Simulation summary

PbSO4 [P3221]
functional: r2SCAN
mass per unit volume: 4.98 g/cm^3
cohesive energy: 4.42 eV per atom
observed: PbSO4 (Pnma): cohesive energy 2390.4 kJ/mol (298.15 K, atomisation enthalpy at 298 K); PbSO4 (anglesite, Pnma): density 6.2 g/cm³ (given as specific gravity)

ErGa4 [Imma]
functional: PBEsol
PBEsol orientation-averaged coefficient of linear thermal expansion α at 300 K in the full quasiharmonic approximation: 20.1 10⁻⁶/K
magnitude ratio of negative to positive mode contributions to the CTE at 300 K (PBEsol): 0.0 %
mismatch between the PBEsol mean linear thermal expansion coefficient at 300 K and 21 × 10⁻⁶ K⁻¹: 2.9 10⁻⁶/K

SrF2 [P-62m]
functional: HSE06
calculated lowest direct bandgap: 9.04 eV

RbZrSF3 [Pmma]
functional: r²SCAN+rVV10
net magnetization: 0.0 Bohr magnetons per atom

KWB3O8 [P1]
functional: HSE06
calculated lowest direct bandgap: 6.01 eV

Ni2Cu2Al [I4/mmm]
functional: r2SCAN
cell volume per atom: 11 A^3/atom

KN3 [P4/mmm]
functional: r2SCAN
high-frequency dielectric constant: 2.36
frequency of the lowest Γ-point optical mode: 87 cm^-1
maximum phonon frequency ω_max at Γ (with NAC): 2235 cm^-1
observed: KN3 (I4/mcm): electronic permittivity 2.3

AgP8I [Pm]
functional: r2SCAN
electron density-of-states effective mass: 0.35 m0
lightest principal electron mass: 0.13 m0
electron effective mass in the heaviest direction: 1.20 m0
splitting between the lowest and next conduction bands at the conduction band minimum: 0.40 eV
density of states effective mass of holes m_dh: 1.09 m0
hole effective mass in the lightest direction: 0.14 m0